Calculated properties

| compound | space group | case | method | remark | result |
|---|---|---|---|---|---|
| TiZrSeS3O2 | - | 2D sheet, +2% biaxial strain in its plane | HSE | doubtful | VBM depth below vacuum 6.0 eV |
| Sn2GeSi | R3m, No. 160 | +2.4% uniaxial strain along [11-20] | PET-MAD-S 1.6 (machine-learned potential) | - | E_strain 2.622 meV/atom; uniaxial stress σ (positive in tension) 1.296 GPa |
| ZrHfSi2O8 | I-4m2, No. 119 | +1% biaxial strain in the (110) plane | GGA-PBEsol | - | out-of-plane strain ε⊥ for the (110) orientation -1.179 % |
| HfBaO2F2 | R3m, No. 160 | at 4.5 GPa | PET-OMAD-S (machine-learned potential) | - | volume 14 Å³/atom |